1. In2O3 (Ia-3) with I on 2.08% of the O sites (9.5×10²⁰ cm⁻³), periodic array of neutral dopants, at the undoped r2SCAN lattice, no spin-orbit coupling: HSE06 on r²SCAN geometries (remark: not checked against measurements) calculated mean energy of the lowest I p level in the gap (above the valence band edge) 0.25 eV, calculated bottom of the lowest I p level in the gap (above the valence band edge) 0.23 eV, calculated top of the lowest I p level in the gap (above the valence band edge) 0.26 eV, filling of the lowest I p level in the gap 100 %, share on I of the lowest I p level in the gap 26 %